DFT results

Ta4WVC6 [P3m1], -3.6% (0001) biaxial strain
functional: rev-vdW-DF2
volume per atom: 10 Å³/atom